Computed values

Ag<sub>5</sub>Al [P4/mmm], at 3 GPa | MS-B86bl | atomic volume: 16.4 Å^3/atom
AgHfSb [P4/nmm] | PET-OMat-S (machine-learned potential) (remark: doubtful: it relaxed to a cell whose proportions differ from the given one's by over 8%) | formation energy per atom: -0.20 eV per atom
YMn2Pb2 [I4/mmm] | HISS (remark: not the ground state) | D(E) averaged from about 0.2 eV below to about 0.2 eV above E<sub>F</sub>: 0.387 states/eV per atom | spin polarisation near the Fermi level: 8.36 % | largest atomic spin magnetic moment: 4.522 μB
ordered Ga<sub>0.8</sub>Al<sub>0.2</sub>P<sub>0.8</sub>Sb<sub>0.2</sub> [Imm2], biaxial ε<sub>∥</sub> = -3%, (001) plane | GFN1-xTB (tight binding) (remark: without LO-TO splitting) | highest-frequency Γ mode without LO–TO splitting: 444 cm^-1
ordered K<sub>0.5</sub>Na<sub>0.5</sub>LiS [P4mm] | PET-MAD-S 1.6 (machine-learned potential) | atomic volume: 20.0 Å^3/atom
α-Ti [P63/mmc], -0.5% uniaxial strain along [11-20] | HSE (remark: without LO-TO splitting) | highest-frequency Γ mode without LO–TO splitting: 177 cm^-1
RbYIn<sub>2</sub>I<sub>6</sub> [R3] | GGA-PBEsol | Θ<sub>D</sub> (elastic): 66.34 K
AlPbO<sub>3</sub> [P-31m] | DD-PBE0+SOC | calculated bandgap: 1.04 eV
MgPt<sub>2</sub>Al [P4/mmm] | LAK (remark: doubtful: it includes the strain energy of another functional's geometry) | formation energy per atom: -0.98 eV per atom
CsLiHgSe<sub>2</sub> [I-4m2] | PET-MAD-S 1.6 (machine-learned potential) | C<sub>44</sub>: 12.39 GPa | VRH Poisson's ratio: 0.248 | longitudinal sound velocity v<sub>l</sub> (polycrystalline): 2.645 km/s | shear sound speed (polycrystalline): 1.530 km/s | Θ<sub>D</sub> (elastic): 164.6 K
ordered HfS<sub>1.5</sub>Te<sub>0.5</sub> [P3m1] | rVV10 (remark: without LO-TO splitting) | highest-frequency Γ mode without LO–TO splitting: 307 cm^-1
Ag<sub>2</sub>HgGeS<sub>3</sub>Te [Cm], biaxial ε<sub>∥</sub> = +3%, (001) plane | GGA-PBEsol | lowest optical phonon frequency at Γ (imaginary shown as negative): 20.10 cm^-1
Ru<sub>3</sub>Pt<sub>2</sub>Ni [P4/mmm], biaxial ε<sub>∥</sub> = +0.75%, (100) plane | HSE | atomic volume: 13.5 Å^3/atom
V<sub>2</sub>TaSn [Cmcm] | revTPSS | calculated bandgap: 0.00 eV
Y<sub>6</sub>InBiO<sub>2</sub> [Fm-3m] | MACE-MPA-0 (machine-learned potential) | formation energy per atom: -1.47 eV per atom
ScAl4Sb4P [I-4] | r²SCAN | low-frequency dielectric constant: 12.1
MnB<sub>2</sub> (manganese diboride) [P6<sub>3</sub>/mmc], with the lattice vectors of WB<sub>2</sub> | DFT-LDA | net magnetization: 0.60 μB/atom; vs experiment: unstrained MnB2 (AlB2 type, P6/mmm): saturation moment per atom 0.0833 μB (bulk magnetic measurements)
Hf<sub>2</sub>CoN [Cmcm], -2.4% uniaxial deformation along [010], cell otherwise fixed | PET-MAD-S 1.6 (machine-learned potential) | lowest optical phonon frequency at Γ (imaginary shown as negative): 59.20 cm^-1
In2Si4O11 [P-1] | GW (G0W0 from r2SCAN) | calculated bandgap: 4.88 eV
Ga<sub>4</sub>BSb<sub>5</sub> [R3m] | r²SCAN | atomic volume: 26.7 Å^3/atom
CuNCO [Cmcm] | PBEsol+D3(BJ) | hole conductivity effective mass (directional harmonic mean): 1.060 mₑ
Sb<sub>2</sub>SnSe<sub>5</sub> [P1] | rVV10 | lowest optical phonon frequency at Γ (imaginary shown as negative): 33.39 cm^-1
Rb2TiCl4Br2 [I4/mmm] | HSE (remark: doubtful: it includes the strain energy of another functional's geometry) | formation energy per atom: -1.87 eV per atom
YNbO<sub>4</sub> (yttrium niobate) [Cmmm] | GGA-PBEsol | incompressibility: 182 GPa